Simulation summary

formula, space group, system, functional, result
TaPt, P4/nmm, "+3% (100) biaxial strain, out-of-plane dimension fixed", WC, density of states N(E) averaged over approximately E_F ± 0.2 eV 0.486 states/eV per atom; average v_F 5.482 10⁵ m/s
WVN, P3m1, -, WC, density of states N(E) averaged over approximately E_F ± 0.2 eV 0.730 states/eV per atom; average v_F 4.927 10⁵ m/s
orthorhombic platinum monosilicide, -, "[001] axis strained by +2%, remaining dimensions unchanged", mBEEF, "density of states N(E) averaged over approximately E_F ± 0.2 eV 0.232 states/eV per atom; energy relative to the unstrained structure 5.728 meV per atom; uniaxial stress (+ tensile, − compressive) 6.034 GPa"
PbMgBiH, P4/nmm, -, WC, density of states N(E) averaged over approximately E_F ± 0.2 eV 0.115 states/eV per atom
RuCuIn, P4/nmm, -, MS-B86bl, density of states N(E) averaged over approximately E_F ± 0.2 eV 0.649 states/eV per atom
LaScCu₂, Fm3̄m, -, DFT (r2SCAN), density of states N(E) averaged over approximately E_F ± 0.2 eV 0.758 states/eV per atom; directionally averaged bare plasma frequency 4.649 eV; ρ_0λ averaged over transport directions 11.34 10⁻¹⁶ Ω m²
Y₂ScZn, P4mm, -, DFT-LDA, density of states N(E) averaged over approximately E_F ± 0.2 eV 1.195 states/eV per atom; average v_F 2.270 10⁵ m/s
HfCu₂Zn, P4/mmm, at the lattice parameters of HfIr₂Zn, hybrid DFT (HSE06), density of states N(E) averaged over approximately E_F ± 0.2 eV 0.723 states/eV per atom
MgSc2InN, P4/mmm, -, DFT (r2SCAN), density of states N(E) averaged over approximately E_F ± 0.2 eV 0.154 states/eV per atom
Cu2HgSnSe2Te2, Fmm2, -0.5% uniaxial strain along [010], DFT (r2SCAN), "density of states N(E) averaged over approximately E_F ± 0.2 eV 0.080 states/eV per atom; energy relative to the unstrained structure 0.109 meV per atom; uniaxial stress (+ tensile, − compressive) -0.279 GPa"
Nb₂VMn₃, P4/mmm, +2% biaxial strain parallel to (110), r²SCAN+rVV10, density of states N(E) averaged over approximately E_F ± 0.2 eV 0.295 states/eV per atom; energy relative to the unstrained structure 12.57 meV per atom; average in-plane stress (tensile positive) 7.234 GPa
Ga₃AlNAs₃, Amm2, -, DFT (r2SCAN), density of states N(E) averaged over approximately E_F ± 0.2 eV 0.084 states/eV per atom
MgHg₃S₂Se₂, R3m, -, DFT-LDA, density of states N(E) averaged over approximately E_F ± 0.2 eV 0.431 states/eV per atom
Hf₃MoN₄, Pmm2, -, HSE03+SOC, density of states N(E) averaged over approximately E_F ± 0.2 eV 0.305 states/eV per atom
Sc4MgAg, P4/mmm, -, AM05, density of states N(E) averaged over approximately E_F ± 0.2 eV 1.873 states/eV per atom
discandium carbide (Sc₂C), Pnnm, -, DFT (r2SCAN), density of states N(E) averaged over approximately E_F ± 0.2 eV 0.711 states/eV per atom; total energy with respect to the R3̄m structure 90.89 meV per atom